First-principles data

## reaction 2 Ni(tmeda)Cl2(g) + SiHCl3(g) + 3 H2(g) → Ni2Si(s) + 2 tmeda(g) + 7 HCl(g), tmeda: tetramethylethylenediamine
CCSD(T) with measured sublimation enthalpies and rev-vdW-DF2's formation energy of the solid results
298 K reaction enthalpy: 3.45 eV